Computed values

According to DFT (r2SCAN), HfZrMnRh [F$\bar{4}$3m, #216] has an unscreened intraband plasma energy of 2.79 eV, a first (lowest) plasmon energy of 13.31 eV, an α$_{s}$ (opaque sample) of 42 %, a luminous transmittance of a 10 nm thick film of 20 % and a mean imaginary part of the interband dielectric function from 800 to 2500 nm of 42.
According to hybrid DFT (HSE06), C$_{11}$H$_{9}$F$_{2}$NO$_{3}$ [P2$_{1}$, #4] has a calculated smallest direct gap of 5.67 eV and a calculated band gap in the presence of spin-orbit coupling of 5.65 eV.
At the DFT (r2SCAN) level, Sc2Pt [Pnma] shows a mean Bader atomic volume of scandium of 12.1 Å³ and a mean Bader atomic volume of platinum of 36.7 Å³.
According to DFT (r2SCAN), the 237Np Mössbauer spectrum of Rb$_{2}$TlNpF$_{8}$ [I$\bar{4}$m2, #119] has a Np isomer shift relative to NpAl$_{2}$ of -34 mm/s.
At the DFT (r2SCAN) level, SrAlGe$_{3}$ [I4mm, #107] shows a mean Bader atomic volume of strontium of 19.5 Å³, a mean Bader atomic volume of aluminum of 10.9 Å³ and a mean Bader atomic volume of germanium of 26.8 Å³.
At the DFT (r2SCAN) level, Ta$_{10}$Ga$_{6}$B [P$\bar{3}$1m, #162] shows a real part of the dielectric function at 633 nm of 6.6 and an imaginary relative permittivity (2nk) at 633 nm of 24.
According to DFT (r2SCAN), LiBaHgF$_{6}$ [P312, #149] has a plasma energy of 0.55 eV, a square root of the mean-square Fermi velocity of 0.46 ×10⁵ m/s, a ρ$_{0}$ × λ of 86.4 ×10⁻¹⁶ Ω m², a minimum unscreened plasma frequency of 0.36 eV, a largest principal value of ω$_{p}$ of 0.63 eV and a resistivity × MFP along the best axis of 69.7 ×10⁻¹⁶ Ω m².
According to hybrid DFT (HSE06), BaLa$_{2}$In$_{2}$Se$_{7}$ [Pbam, #55] has a calculated smallest direct gap of 1.54 eV and a calculated band gap in the presence of spin-orbit coupling of 1.48 eV.
According to DFT (r2SCAN), LaRh$_{2}$Ga [R$\bar{3}$m, #166] has a number of 5d electrons per lanthanum atom in filled states of 2.0, a normalized first moment of the occupied La 5d projected density of states about E$_{F}$ of -2.28 eV, a number of 4f electrons per lanthanum atom in filled states of 0.2, a normalized first moment of the occupied La 4f projected density of states about E$_{F}$ of -1.58 eV, a number of 4d electrons per rhodium atom in filled states of 8.4 and a normalized first moment of the occupied Rh 4d projected density of states about E$_{F}$ of -2.08 eV.
According to r2SCAN+rVV10, C$_{8}$H$_{18}$N$_{4}$O$_{6}$ [P2$_{1}$/c, #14] has a mean Bader atomic volume of carbon of 6.5 Å³, a mean Bader atomic volume of hydrogen of 5.0 Å³, a mean Bader atomic volume of oxygen of 15.7 Å³ and a mean Bader atomic volume of nitrogen of 13.0 Å³.
According to DFT (r2SCAN), SrCa$_{2}$Sn$_{9}$ [P4/mmm, #123] has a cell volume per atom of 27.2 Å3/atom.
At the DFT (r2SCAN) level, Sc$_{6}$Ir$_{5}$Zn [Immm, #71] shows a λ$_{dip}$ (reflectance) of 440 nm and a reflectivity at the bottom of the spectral dip of 32 %.